Calculated properties

Formula	Symmetry	Case	Functional	Result
ZnPtRh2O6	Cmmm	-	r2SCAN	ratio of absorption cross-section to particle volume for a small sphere suspended in water at wavelengths of 400 to 700 nm 8.9 μm²/μm³; ratio of absorption cross-section to particle volume for a small sphere suspended in water at wavelengths of 700 to 1350 nm 11 μm²/μm³
Ag₂MnAsS₄	I-4, no. 82	-	r2SCAN	average Bader volume of Ag 22.1 Å^3; average Bader volume of Mn 13.7 Å^3; average Bader volume of As 17.7 Å^3; average Bader volume of S 26.3 Å^3
NaBiWO₄(SO₄)	I-4, no. 82	-	r2SCAN	electron effective mass in the ab plane 1.1 m₀; electron effective mass along the c axis 9.4 m₀
LaMg₃Zn	P2₁/m, no. 11	-	r2SCAN	hyperbolic window width 0.00 eV; average interband contribution to Im(ε) in the 800–2500 nm range 55
AsTe	P-3m1, no. 164	-	r2SCAN+rVV10	imaginary part of the interband dielectric function at 3 eV 12; imaginary part of the interband dielectric function at 5 eV 2.7
SrCuSbS₃	Pbam, no. 55	121Sb Mössbauer spectrum	r2SCAN	average isomer shift relative to InSb -3.77 mm/s
1T-TiSeS	P3m1, no. 156	-	r2SCAN+rVV10	zz component of the Ti electric-field-gradient tensor in its principal axis system -1.81 ×10²¹ V/m²; EFG asymmetry (Ti) 0.00; modulus of the titanium nuclear quadrupole coupling e²Qq/h 10.8 MHz; highest NQR transition frequency for Ti 2.31 MHz; zz component of the Se electric-field-gradient tensor in its principal axis system -6.30 ×10²¹ V/m²; EFG asymmetry (Se) 0.00
La₂CoB₁₀	Pbam, no. 55	-	r2SCAN	G-modulus 162 GPa; Young's modulus 378 GPa; Poisson ratio (ν) 0.17; ρ_calc 5.46 g/cm3; bulk modulus (K) 189 GPa; universal anisotropy index (5G_V/GR + KV/KR − 6) 0.21